r²SCAN+rVV10 gives a free-standing (-101) film of 8 cation layers cut from monoclinic (P21/c) ZrO2 (with 1 HCl taken up on each face per 35 Å² cell) (remark: not checked against measurements) a surface energy (mean of both faces, relative to the crystal and free HCl at 0 K) of 0.6 J/m2, an energy relative to the bulk monoclinic (P21/c) phase and free HCl at 0 K of 175.8 meV per cation and an energy change from the bare film (per HCl taken up, negative if favorable) of -2.246 eV.
r²SCAN+rVV10 predicts that a freestanding HfO$_2$ membrane with (101) faces and 8 cation layers, derived from the monoclinic P21/c polymorph (before adsorption) (remark: not checked against measurements) has a surface energy (mean of both faces) of 2.1 J/m2, an energy relative to the bulk monoclinic (P21/c) phase of 676.3 meV per cation and a magnitude of the difference between its faces' vacuum levels of 0.01 eV.